DFT results

[r2SCAN] diamond cubic Si (space group Fd-3m), interstitial N, charge 0, Cs symmetry, local vibrational mode: the 3rd highest of 4, mostly of atoms other than the defect's N: fractional contribution to the mode kinetic energy from a Si neighbour 1.73 Å away from the N of the defect = 0.47, modal KE fraction (nearby Si, higher value of 2) = 0.23, modal KE fraction (nearby Si, lower value of 2) = 0.22
[r2SCAN] N-doped amorphous In-Zn-O (one N_O, In:Zn = 1:3), n-type limit (EF at the CBM), ½N₂ and ½O₂ reservoirs, O site with pre-defect bonds Zn–O 1.93, 1.96, 2.19 Å and In–O 2.17 Å (remark: a learned potential made the glass; not checked against measurements, and a related check on crystals missed; a single hole may be bound too weakly; one site in one model): E_form, charge state 0 = 4.37 eV
[r2SCAN with HSE06 band edges] MgAl2O4 spinel (space group Fd-3m), Ga on Al's site, in the growth that favours it most, with chemical potentials relative to the elements of 0 eV for Ga and -2.9 eV for Al (remark: not checked against measurements): formation energy in the 0 charge state with the Fermi level at the valence band maximum = 0.26 eV, formation energy in the -1 charge state with the Fermi level at the valence band maximum = 7.77 eV, formation energy in the -2 charge state with the Fermi level at the valence band maximum = 14.39 eV, formation energy with the Fermi level at midgap = 0.26 eV
[PBEsol ΔSCF on r2SCAN+rVV10 geometries] OH-terminated amorphous SiO₂ (4.1 OH nm⁻²), O atom (in C8H20HfO4; bonded to C and Hf, and to Si of the surface) of reacted Hf(OEt)4 (split into C6H15HfO3 (on O) and C2H5O (on Si)), surface coverage 0.34 nm⁻² (remark: not checked against measurements; one small patch, and a learned potential made the glass; the surface is metastable, as it has a lower form; other products may be lower): core-level O 1s binding-energy shift (relative to O bonded to C and Hf in gaseous Hf(OEt)4) = 1.67 eV
[r2SCAN] CsCl-type RhAl(110) / C11b WSi2(110) junction, layers listed bottom to top, 11:8 commensurate supercell, up to 2.1% strain, close-packed directions misaligned by 13° between successive crystals (remark: an idealized interface): net charge per unit area of the bottom RhAl from Bader analysis = 1.1 e/nm², net Bader charge per unit area on the top WSi₂ = -1.1 e/nm²
[CCSD(T)//PBE0-D3(BJ)] gas-phase reaction Si(nPr)Cl3 + HF → SiFCl3 + C3H8: ΔH_rxn at 298 K = -118.9 kJ mol⁻¹
[PBEsol on HSE06 geometries] gallium nitride (GaN), interstitial nickel, charge +1, spin 1/2, about Cs symmetry, nucleus: Ga with 4 N at 1.90 to 2.10 Å and 1 Ni at 2.31 Å, 2.31 Å from the atom with the most spin, mean of 2 alike (remark: the isotropic part lacks core polarization): ⁶⁹Ga isotropic hyperfine coupling = -29.8 MHz, anisotropic part (A∥ − a_iso)/2 of the ⁶⁹Ga hyperfine interaction = 2.87 MHz
[r2SCAN] Cu substituting for Mo at the (112)[1-10] symmetric tilt grain boundary in C11b MoSi2, 2.44 solute atoms per nm²: min. Cu-Si interatomic distance, d_min = 2.44 Å, min. Cu-Mo interatomic distance, d_min = 2.99 Å, q_Bader(Cu solute) = -0.10 e, increase in normal expansion over the pure, solute-free grain boundary = 0.00 Å
[ωB97M-V without VV10//ωB97X-D3(BJ)] gaseous ZrCl2(NMe2), name: dichloro(dimethylamido)zirconium (remark: not checked against measurements): orientationally averaged static electronic polarizability = 16.5 Å^3
[rev-vdW-DF2] H₂ adsorbed on Mo(321) with an F precoverage of 10.8 nm⁻², supercell area of 1.11 nm² (remark: a rough estimate, and no saddle): E_barrier for adlayer penetration, from the gas phase = 0.36 eV
[rev-vdW-DF2] Mo on W's site in free-standing monolayer 2H-WSe2: ground-state charge for electron chemical potential at midgap = 0.00 e
[r2SCAN+rVV10//rev-vdW-DF2] atomic O(ads) layer on ZrSi₂(021) (Si-term., c < a < b), supercell area of 0.92 nm² (remark: not checked against measurements; the surface itself rearranges; may be far too high, as forms that rebuild the surface were set aside): mean energy of formation per adsorbate from O₂(g) at 15.3 per nm² = -3.97 eV, mean energy of formation per adsorbate from O₂(g) at 17.5 per nm² = -3.99 eV
[r2SCAN] low-density a-InGaZnO₄ (ρ = 4.75 g/cm³), metal atom (of those within 4 Å) whose 1s level changes most at an O vacancy (charge +2) (remark: such values missed their lab check, which had only other elements; a learned potential made the glass; some sites aren't minima in HSE06; some sites include a lasting rearrangement of the glass): mean abs(C_Q) of ¹¹⁵In over 13 sites where the atom is In = 338 MHz, smallest ¹¹⁵In NMR quadrupolar coupling magnitude C_Q among 13 sites where the atom in question is indium = 174 MHz, largest absolute ¹¹⁵In quadrupole coupling constant C_Q among 13 sites where the atom is In = 610 MHz, 1σ dispersion in the magnitude of C_Q (e²qQ/h) for ¹¹⁵In over 13 indium sites = 120 MHz, absolute value of C_Q(¹¹⁵In), averaged over the 10 sites with 4-fold oxygen coordination = 377 MHz, absolute value of C_Q(¹¹⁵In), averaged over the 3 sites with 5-fold oxygen coordination = 208 MHz
[rev-vdW-DF2//r2SCAN+rVV10] hydroxylated α-Al2O3(0001), with 15.3 bridging OH per nm², after replacing 5.1 OH per nm² by Br, reaction OH(surface) + 1/2 Br2(g) → Br(surface) + 1/2 O2(g) + 1/2 H2(g), 1.37 nm² cell (remark: not checked against measurements; a rebuilt layer, which a real surface needn't reach): cumulative average reaction energy up to this coverage, starting from zero = 2.34 eV
[RPBE//r2SCAN+rVV10] MgCl₂(101̄4) surface, reaction Mg(OCH3)* + Cl* → Mg vacancy + MgCl(OCH3)(g) at a top Mg atom (originally bonded to 5 Cl), 1.56 nm² supercell (remark: not checked against measurements): energy cost of releasing the etch product from the surface into the gas phase = 2.49 eV
[harmonic transition-state theory on RPBE//rev-vdW-DF2] RuHCl₃* dissociation to RuCl₃* + H* at the (0001) surface of ruthenium: log10 of the forward rate constant in s⁻¹ at 200 °C = 9.4, log10 of the forward rate constant in s⁻¹ at 300 °C = 10.3, log10 of the forward rate constant in s⁻¹ at 400 °C = 10.8, log10 of the reverse reaction rate per site in s⁻¹ at unit coverages and 300 °C = 10.7